| formula | case | theory | remark | result |
|---|---|---|---|---|
| bare (110)-oriented copper surface | Cl atom (bonded to 2 Cu of the surface) of the adsorbed product of the step SiH2Cl2 → SiH2Cl* + Cl*, coverage 0.93 per nm² | r2SCAN ΔSCF on r2SCAN+rVV10 geometries | its lab check passed, but had no case like this; the product may have lower forms | core-level Cl 2p3/2 binding energy (from the Fermi level, calibrated to one measured line) 198.03 eV |
| H-terminated Si0.5Ge0.5(100)-(2×1) (one H per dimer atom) | Cl atom (in Cl3Ga; bonded to Ga, and to Si of the surface) of reacted GaCl3 (inserted into a surface Ge-Si bond), coverage 0.82 per nm² | PBEsol ΔSCF on r2SCAN+rVV10 geometries | its lab check passed, but had no case like this; one random arrangement of the alloy; other products may be lower | core-level Cl 2p3/2 binding energy (from the vacuum level of the adsorbate-free surface, calibrated to one measured line) 204.34 eV |
| hydroxylated monoclinic HfO2(001) surface (7.6 bridging OH/nm²) | Cl atom (in AlCl2; bonded to Al, and to Hf of the surface; accepting an H bond from O) of reacted AlCl3 (split into AlCl2 (on Hf and O) and Cl (on Hf)), coverage 0.95 per nm² | r2SCAN ΔSCF on r2SCAN+rVV10 geometries | its lab check passed, but had no case like this; other products may be lower | core-level Cl 2p3/2 binding energy (from the vacuum level of the adsorbate-free surface, calibrated to one measured line) 203.90 eV |
| pristine (10-10)-oriented slab of wurtzite-phase ZnO | Cl atom (in ClF2; bonded to 2 F, and to O of the surface) of reacted ClF3 (split into ClF2 (on O and Zn) and F (on Zn)), coverage 0.75 per nm² | r2SCAN ΔSCF on r2SCAN+rVV10 geometries | its lab check passed, but had no case like this; other products may be lower; less sure, as electrons probably drifted into a level that the hole pulls down; functionals disagree widely | core-level Cl 2p3/2 binding energy (from the vacuum level of the adsorbate-free surface, calibrated to one measured line) 208.52 eV |
| hydroxylated monoclinic ZrO2(-111) surface (4.5 bridging OH/nm²) | Cl atom (in Cl3Ti; bonded to Ti) of the adsorbed product of the step O-H* + TiCl4 → O-TiCl3* + HCl, coverage 0.75 per nm² | r2SCAN ΔSCF on r2SCAN+rVV10 geometries | its lab check passed, but had no case like this; the product may have lower forms | core-level Cl 2p3/2 binding energy (from the vacuum level of the adsorbate-free surface, calibrated to one measured line) 202.73 eV |
| bare Al(111) | Cl atom (in Cl4Ta; bonded to Ta, and to Al of the surface; one of 2 alike) of the adsorbed product of the step TaCl5 → TaCl4* + Cl*, coverage 0.91 per nm² | PBEsol ΔSCF on r2SCAN+rVV10 geometries | its lab check passed, but had no case like this; the product may have lower forms | core-level Cl 2p3/2 binding energy (from the Fermi level, calibrated to one measured line) 199.15 eV |
| bare (111)-oriented platinum surface | Cl atom (in Cl3Si; bonded to Si; one of 3 alike) of reacted Si2Cl6 (split into Cl3Si (on Pt), Cl2Si (on Pt) and Cl (on Pt)), coverage 0.94 per nm² | PBEsol ΔSCF on r2SCAN+rVV10 geometries | its lab check passed, but had no case like this; other products may be lower | core-level Cl 2p3/2 binding energy (from the Fermi level, calibrated to one measured line) 198.73 eV |
| clean Si(100)-p(2×2) surface with asymmetric dimers | Cl atom (in Cl3W; bonded to W, and to Si of the surface; one of 2 alike) of reacted WCl5 (split into Cl3W (on Si) and 2 × Cl (on Si)), coverage 0.85 per nm² | r2SCAN ΔSCF on r2SCAN+rVV10 geometries | its lab check passed, but had no case like this; other products may be lower | core-level Cl 2p3/2 binding energy (from the vacuum level of the adsorbate-free surface, calibrated to one measured line) 204.85 eV |
| clean Ge(100)-p(2×2) surface with asymmetric dimers | Cl atom (in Cl3Zr; bonded to Zr, and to Ge of the surface) of the adsorbed product of the step ZrCl4 → ZrCl3* + Cl*, coverage 0.78 per nm² | PBEsol ΔSCF on r2SCAN+rVV10 geometries | its lab check passed, but had no case like this; the product may have lower forms | core-level Cl 2p3/2 binding energy (from the vacuum level of the adsorbate-free surface, calibrated to one measured line) 203.40 eV |